First-principles data

[HSE] Ca2V3O8 (C2/m, monoclinic), (100) face, outermost layer Ca, subsurface 4 O, from the bulk band edges: conduction band minimum below the vacuum level = 1.01 eV
[HSE] KMo2O2(PO4)(P2O7) (C2/c), (11-1) surface, ending in half a plane of K over O, from the bulk band edges: conduction band minimum below the vacuum level = 2.87 eV
[r²SCAN] Ca3MgO4 (Pmmm), (001) surface, ending in half a plane of CaO over Ca, from the bulk band edges: conduction band minimum below the vacuum level = -0.17 eV
[r²SCAN] RuSi2 (Cmce), (110) surface, ending in Si over Si and Si, from the bulk band edges: conduction band minimum below the vacuum level = 3.89 eV